Q: What does r2SCAN-D4/SMD//B3LYP-D4 give for the aqueous oxidation of the Si-Sb bond of SiH2(OH)-SbH2 (a cluster model of antimony-doped silicon) by H2SO5 (3 further explicit waters, etchant at 1 mol/L, its parts already together, one-step oxidation) (remark: this method missed its lab check)?
A: The free energy of the pre-reaction complex with respect to the isolated reactants at 25 °C is 13.9 kJ/mol, the TS free energy vs. isolated reactants (Si-O and Sb-O made, Si-Sb and O-O broken, with 2 H transfers) at 25 °C is 53.3 kJ/mol and the free energy of the product complex with respect to the isolated reactants at 25 °C is -418.9 kJ/mol.